First-principles data

Compound, Space group, System, Functional, Remark, Result
Cu2FeSiS4, No. 121, for T = 300 K, r²SCAN, -, frequency ω at which the normalized cumulative κL of 100 nm grains reaches 50% 57 cm-1; frequency ω at which the normalized cumulative κL of 100 nm grains reaches 90% 125 cm-1
Zn3BeSe4, No. 121, -, r²SCAN, -, vibrational free energy at 50 K 35 meV per atom; vibrational free energy at 100 K 32 meV per atom; vibrational free energy at 200 K 13 meV per atom; vibrational free energy at 298 K -15 meV per atom; vibrational free energy at 600 K -145 meV per atom; vibrational free energy at 1000 K -376 meV per atom
beta-potassium sulfate, -, -, r²SCAN, -, electron Fröhlich coupling constant 4.02; polaron binding energy E_pol (electron) 161 meV; electron effective mass including polaronic renormalisation 1.3 mₑ; mean polar LO phonon energy 38 meV
Na2UTeO7, No. 40, mobile holes (h⁺), r²SCAN+SOC, "The holes are so heavy that they may hop rather than move in bands, which the calculation assumes", S at carrier concentration 1e+18 cm⁻³ and T = 300 K 755 μV K⁻¹; S at carrier concentration 1e+19 cm⁻³ and T = 300 K 556 μV K⁻¹; S at carrier concentration 1e+20 cm⁻³ and T = 300 K 358 μV K⁻¹; S at carrier concentration 1e+21 cm⁻³ and T = 300 K 160 μV K⁻¹
BaGaNbO5, No. 15, mobile holes (h⁺), HSE06+SOC, -, S at carrier concentration 1e+18 cm⁻³ and T = 600 K 780 μV K⁻¹; S at carrier concentration 1e+19 cm⁻³ and T = 600 K 582 μV K⁻¹; S at carrier concentration 1e+20 cm⁻³ and T = 600 K 384 μV K⁻¹; S at carrier concentration 1e+21 cm⁻³ and T = 600 K 190 μV K⁻¹
CaZnSi3O8, No. 2, -, r²SCAN, -, electron Fröhlich coupling constant 2.27; polaron binding energy E_pol (electron) 162 meV; electron effective mass including polaronic renormalisation 0.77 mₑ; valence-band Fröhlich constant 9.27; mean polar LO phonon energy 70 meV
PtSnO4, No. 109, for T = 300 K, r²SCAN, -, cutoff frequency for 50% of the phonon heat transport 84 cm-1; cutoff frequency for 90% of the phonon heat transport 181 cm-1
BiInS, C2/m, -, HSE06+SOC, -, intrinsic Seebeck coefficient along the least conductive principal axis at 300 K -573 μV K⁻¹; intrinsic Seebeck coefficient along the least conductive principal axis at 600 K -286 μV K⁻¹; intrinsic Seebeck coefficient along the least conductive principal axis at 900 K -207 μV K⁻¹
CuPdP2O7, No. 15, -, r²SCAN, -, Cu phonon band center 202 cm-1; Pd phonon band center 189 cm-1; P phonon band center 629 cm-1; O phonon band center 534 cm-1
Sn2O3, R-3, holes, HSE06+SOC, -, S at carrier concentration 1e+18 cm⁻³ and T = 900 K 594 μV K⁻¹; S at carrier concentration 1e+19 cm⁻³ and T = 900 K 396 μV K⁻¹; S at carrier concentration 1e+20 cm⁻³ and T = 900 K 211 μV K⁻¹; S at carrier concentration 1e+21 cm⁻³ and T = 900 K 97 μV K⁻¹
InSnF7, No. 14, -, r²SCAN, -, ε∞ 2.33; ε_ion 4.60; real part of the refractive index 1.53; birefringence 0.009; reflectance R (hν < Eg) 0.043; αel 8.79 Å³ per formula unit
Al4As2O9, Pbam, -, r²SCAN, -, Raman shift of the strongest line 390 cm-1; % of total integrated Raman intensity in the dominant peak 24; Raman scattering efficiency S of the strongest mode 130 ×10⁻⁹ per cm per sr; Raman efficiency (total) 550 ×10⁻⁹ per cm per sr; average electronic permittivity εel 3.36